Simulation summary

ferroelectric Pca2_1 Hf<sub>0.5</sub>Zr<sub>0.5</sub>O<sub>2</sub>(001) film sandwiched between Mo(110) electrodes under short-circuit conditions, 8 cation layers, ordered alloy, bcc Mo lattice-matched to the film, abrupt monodomain, P measured from cubic fluorite, top interface fully V-substituted in its outermost cation plane plus an extra 1/2 O per outermost cation, polarization directed away from the top interface; LDA on r2SCAN+rVV10 geometries (remark: not checked against measurements; sensitive to spin); shift in the top-electrode electron injection barrier, referenced to the stoichiometric interface 0.62 eV
MFM capacitor at 0 V (ferroelectric: tetragonal P4mm BaTiO<sub>3</sub> (001), both electrodes: Pt (001)), 17 cation planes thick, ending in BaO, fcc Pt strained to fit the film, abrupt single-domain model, with La in place of all the outermost cations at its top interface, polarized away from the top interface, reached by spontaneous reversal from the opposite polarity; PBEsol on r2SCAN+rVV10 geometries (remark: not checked against measurements); shift of the top interface's electron barrier from the stoichiometric interface's (with the stoichiometric capacitor polarized the opposite way) 0.01 eV
orthorhombic (Pca2_1) Hf<sub>0.5</sub>Zr<sub>0.5</sub>O<sub>2</sub>(001) ferroelectric capacitor with O-terminated RuO<sub>2</sub>(100) electrodes at zero bias, 8 cation planes thick, ordered alloy, rutile RuO2 strained to fit the film, abrupt single-domain model, polarization counted from cubic fluorite, with 1/2 O added for each outermost cation at its top interface, polarized toward the top interface; LDA on r2SCAN+rVV10 geometries (remark: not checked against measurements; sensitive to spin in the reference capacitor; the reference film became distorted at an interface); shift in the top-electrode electron injection barrier, referenced to the stoichiometric interface 1.79 eV
orthorhombic (Pca2_1) HfO<sub>2</sub>(001) ferroelectric capacitor with Ti-terminated TiN(111) electrodes at zero bias, 8 cation planes thick, rock-salt TiN strained to fit the film, abrupt single-domain model, polarization counted from cubic fluorite, with 1/2 O added for each outermost cation at its top interface, polarized away from the top interface; LDA on r2SCAN+rVV10 geometries (remark: not checked against measurements); shift in the top-electrode electron injection barrier, referenced to the stoichiometric interface -0.11 eV
a shorted capacitor of polar (Pca21) Hf0.5Zr0.5O2 (001) between O-ended IrO2(100) electrodes, 8 cation planes thick, ordered alloy, rutile IrO2 strained to fit the film, abrupt single-domain model, polarization counted from cubic fluorite, with 1/2 N added for each outermost cation at its top interface, polarized toward the top interface; LDA on r2SCAN+rVV10 geometries (remark: not checked against measurements; the reference film became distorted at an interface); shift in the top-electrode electron injection barrier, referenced to the stoichiometric interface 0.88 eV
orthorhombic (Pca2_1) ZrO<sub>2</sub>(001) ferroelectric capacitor with Ti-terminated TiN(111) electrodes at zero bias, 8 cation planes thick, rock-salt TiN strained to fit the film, abrupt single-domain model, polarization counted from cubic fluorite, with 1/2 O added and 1/2 H added for each outermost cation at its top interface, polarized toward the top interface; RPBE on r2SCAN+rVV10 geometries (remark: not checked against measurements; a band edge is near the Fermi level in r2SCAN+rVV10, so carriers may spill into the film in the reference capacitor; electrons in the film probably pin an interface's barrier in the reference capacitor); shift in the top-electrode electron injection barrier, referenced to the stoichiometric interface 0.38 eV
orthorhombic (Pca2_1) Hf<sub>0.5</sub>Zr<sub>0.5</sub>O<sub>2</sub>(001) ferroelectric capacitor with Ta-terminated TaN(111) electrodes at zero bias, 8 cation planes thick, ordered alloy, rock-salt TaN strained to fit the film, abrupt single-domain model, polarization counted from cubic fluorite, with 1 O removed for each outermost cation at its top interface, polarized toward the top interface; RPBE on r2SCAN+rVV10 geometries (remark: not checked against measurements; an electrode reconstructed; an electrode reconstructed in the reference capacitor); shift in the top-electrode electron injection barrier, referenced to the stoichiometric interface -1.23 eV
shorted SrRuO<sub>3</sub>(001)/BaTiO<sub>3</sub>(001)/SrRuO<sub>3</sub>(001) MFM stack (tetragonal P4mm ferroelectric, SrO electrode termination), 17 cation planes thick, ending in TiO2, cubic perovskite SrRuO3 strained to fit the film, abrupt single-domain model, with Al in place of all the outermost cations at its top interface, polarized toward the top interface, reached by spontaneous reversal from the opposite polarity; LDA on r2SCAN+rVV10 geometries (remark: not checked against measurements; sensitive to spin); shift of the top interface's electron barrier from the stoichiometric interface's (with the stoichiometric capacitor polarized the opposite way) 0.14 eV